Computed values

formula  symmetry  system  theory  remark  result
HfZrAu2  Pmmm  -  PBEsol  -  average DOS within approximately ±0.2 eV of the Fermi level 1.002 states/eV per atom; ⟨vF⟩ 4.913 10⁵ m/s; free-carrier plasma energy averaged over all directions 6.789 eV; product of resistivity and electron mean free path, averaged over directions 6.482 10⁻¹⁶ Ω m²
Zr2InN  P63/mmc, #194  [0001] axis strained uniaxially by +1.5%  WC  -  average DOS within approximately ±0.2 eV of the Fermi level 0.402 states/eV per atom
LaRh2In2B  P4/mmm, #123  lattice parameters set to LaCo2In2B values  SOGGA  -  average DOS within approximately ±0.2 eV of the Fermi level 0.725 states/eV per atom
hexagonal vanadium disilicide  -  -  OFR2  -  average DOS within approximately ±0.2 eV of the Fermi level 0.567 states/eV per atom
BaMg2In2  I4/mmm, #139  -  rSCAN  -  average DOS within approximately ±0.2 eV of the Fermi level 0.485 states/eV per atom
Ba2ZrTaO6  P4/mmm  -  r2SCAN  -  average DOS within approximately ±0.2 eV of the Fermi level 0.222 states/eV per atom
ordered Ta3Te1.5S0.5  Amm2, #38  [010] axis strained uniaxially by -1%  HSE06+D3(BJ)  -  average DOS within approximately ±0.2 eV of the Fermi level 0.469 states/eV per atom; energy relative to the unstrained structure 1.477 meV/atom; σ_uniaxial (tensile > 0) -2.568 GPa
Ru5Cu3  P-6m2, #187  lattice parameters set to Ru5Pt3 values  r2SCAN  -  average DOS within approximately ±0.2 eV of the Fermi level 0.765 states/eV per atom
Zn2Si  P-3m1, #164  lattice parameters set to Zn2Ga values  r2SCAN  -  average DOS within approximately ±0.2 eV of the Fermi level 0.290 states/eV per atom; ⟨vF⟩ 12.45 10⁵ m/s; free-carrier plasma energy averaged over all directions 10.42 eV; ab-plane unscreened plasma frequency 11.04 eV; c-axis Drude plasma frequency 9.035 eV; product of resistivity and electron mean free path, averaged over directions 7.061 10⁻¹⁶ Ω m²
ScWB2  Amm2, #38  -  LDA (VWN)  -  average DOS within approximately ±0.2 eV of the Fermi level 0.353 states/eV per atom; ⟨vF⟩ 4.638 10⁵ m/s
Cu3AsS4  P-43m, #215  (111) plane strained biaxially by +1%  optB86b-vdW  -  average DOS within approximately ±0.2 eV of the Fermi level 0.335 states/eV per atom
V2MoMn  F-43m, #216  -  HSE06  -  average DOS within approximately ±0.2 eV of the Fermi level 0.505 states/eV per atom; ⟨vF⟩ 5.623 10⁵ m/s; isotropic shear modulus μ (Hill approximation) 88.10 GPa; Hill Young's modulus EH 236.9 GPa; C11 469.0 GPa; C12 146.9 GPa
CaCdSi  P63/mmc, #194  -  HSE06  -  average DOS within approximately ±0.2 eV of the Fermi level 0.068 states/eV per atom; isotropic shear modulus μ (Hill approximation) 35.44 GPa; Hill Young's modulus EH 85.92 GPa; C11 132.0 GPa; C12 49.16 GPa; C13 22.75 GPa
TaNi  P4/nmm, #129  (001) plane strained biaxially by -0.75%  mBEEF  -  average DOS within approximately ±0.2 eV of the Fermi level 0.529 states/eV per atom; ⟨vF⟩ 4.685 10⁵ m/s; energy relative to the unstrained structure 1.434 meV/atom; mean in-plane stress (negative in compression) -2.264 GPa
ordered Sr0.5Ca0.5CuSi  P4mm, #99  -  rev-vdW-DF2  -  average DOS within approximately ±0.2 eV of the Fermi level 0.483 states/eV per atom
ω-titanium  -  [0001] axis strained uniaxially by +1.5%  TASK  -  average DOS within approximately ±0.2 eV of the Fermi level 0.720 states/eV per atom; ⟨vF⟩ 2.498 10⁵ m/s
SrGeP  P4/nmm, #129  -  OFR2  -  average DOS within approximately ±0.2 eV of the Fermi level 0.299 states/eV per atom
ordered Hf0.5Zr0.5STe  P-3m1, #164  -  r2SCAN+rVV10  -  average DOS within approximately ±0.2 eV of the Fermi level 0.268 states/eV per atom
MoAu3  R-3m, #166  lattice parameters set to MoPd3 values  HSE06  -  average DOS within approximately ±0.2 eV of the Fermi level 0.483 states/eV per atom; ⟨vF⟩ 6.904 10⁵ m/s
LaPdGa5  P4/mmm, #123  -  WC  doubtful  average DOS within approximately ±0.2 eV of the Fermi level 0.444 states/eV per atom
InB3P4  R3m, #160  pressurized to 10 GPa  LDA  -  average DOS within approximately ±0.2 eV of the Fermi level 0.152 states/eV per atom
V5Cu  Cmmm, #65  -  r2SCAN  -  average DOS within approximately ±0.2 eV of the Fermi level 1.120 states/eV per atom
BaCu4As2  Cmmm  at 15 GPa  PBEsol  -  average DOS within approximately ±0.2 eV of the Fermi level 0.336 states/eV per atom
Sc2PC  R-3m, #166  lattice parameters set to Sc2PO values  PBEsol  -  average DOS within approximately ±0.2 eV of the Fermi level 0.513 states/eV per atom; ⟨vF⟩ 5.070 10⁵ m/s; free-carrier plasma energy averaged over all directions 5.302 eV; ab-plane unscreened plasma frequency 5.520 eV; c-axis Drude plasma frequency 4.838 eV; product of resistivity and electron mean free path, averaged over directions 10.02 10⁻¹⁶ Ω m²